{"compound": "rhombohedral Al₆PAs₅", "space_group": "R3, No. 146", "method": "HSE06 hybrid DFT", "elastic modulus C33 [GPa]": 163.7, "elastic modulus C44 [GPa]": 36.85, "Hill-averaged Poisson ratio": 0.262, "empirical-model Hv [GPa]": 6.723, "longitudinal wave velocity of the polycrystalline aggregate [km s⁻¹]": 6.279, "transverse sound velocity v_t of the polycrystalline aggregate [km s⁻¹]": 3.567}
{"compound": "CoNi2Sn3", "space_group": "P-3m1", "method": "HSE06 hybrid DFT", "remark": "doubtful: it relaxed to a cell whose proportions differ from the given one's by over 8%", "elastic modulus C33 [GPa]": 97.06, "elastic modulus C44 [GPa]": 30.50, "Hill-averaged Poisson ratio": 0.383, "longitudinal wave velocity of the polycrystalline aggregate [km s⁻¹]": 3.994, "transverse sound velocity v_t of the polycrystalline aggregate [km s⁻¹]": 1.739, "θ_D from elastic constants [K]": 234.5}
{"compound": "tetragonal NbRu₄Al₃", "space_group": "P4/mmm, No. 123", "method": "r2SCAN meta-GGA", "elastic modulus C33 [GPa]": 402.0, "elastic modulus C44 [GPa]": 109.2, "Hill-averaged Poisson ratio": 0.282, "longitudinal wave velocity of the polycrystalline aggregate [km s⁻¹]": 6.733, "transverse sound velocity v_t of the polycrystalline aggregate [km s⁻¹]": 3.710, "θ_D from elastic constants [K]": 511.9}
{"compound": "2H delafossite silver aluminate", "method": "GGA-PBEsol", "elastic modulus C33 [GPa]": 499.0, "elastic modulus C44 [GPa]": 20.10, "Hill-averaged Poisson ratio": 0.333}
{"compound": "rhombohedral KInF₃", "space_group": "R-3, No. 148", "method": "r2SCAN meta-GGA", "elastic modulus C33 [GPa]": 37.97, "elastic modulus C44 [GPa]": 6.20, "Hill-averaged Poisson ratio": 0.389, "longitudinal wave velocity of the polycrystalline aggregate [km s⁻¹]": 3.481, "transverse sound velocity v_t of the polycrystalline aggregate [km s⁻¹]": 1.482, "θ_D from elastic constants [K]": 188.7}
{"compound": "AlPd6Te", "space_group": "P4/mmm", "method": "r2SCAN meta-GGA", "elastic modulus C33 [GPa]": 200.1, "elastic modulus C44 [GPa]": 50.53, "Hill-averaged Poisson ratio": 0.371, "longitudinal wave velocity of the polycrystalline aggregate [km s⁻¹]": 4.565, "transverse sound velocity v_t of the polycrystalline aggregate [km s⁻¹]": 2.066, "θ_D from elastic constants [K]": 277.6}
{"compound": "BiAt3", "space_group": "R-3", "method": "rev-vdW-DF2", "elastic modulus C33 [GPa]": 18.84, "elastic modulus C44 [GPa]": 6.23, "Hill-averaged Poisson ratio": 0.268}
{"compound": "NaLi2AcP2", "space_group": "P-3m1", "method": "GGA-PBEsol", "elastic modulus C33 [GPa]": 95.49, "elastic modulus C44 [GPa]": 46.61, "Hill-averaged Poisson ratio": 0.184, "longitudinal wave velocity of the polycrystalline aggregate [km s⁻¹]": 4.895, "transverse sound velocity v_t of the polycrystalline aggregate [km s⁻¹]": 3.044, "θ_D from elastic constants [K]": 369.5}